| Crystal | Symmetry | Case | Functional | DOS within ~0.2 eV of EF [states/eV per atom] |
|---|---|---|---|---|
| Pb4AuCo | #97 | - | GGA-PBEsol | 0.801 |
| PtBaSi3 | #107 | (100) surface, thickness t = 6.6 Å | AM05 | 0.502 |